CdGaBiTe (R3m), on the lattice of CdGaSbTe; DFT (LDA); theoretical band gap 0.00 eV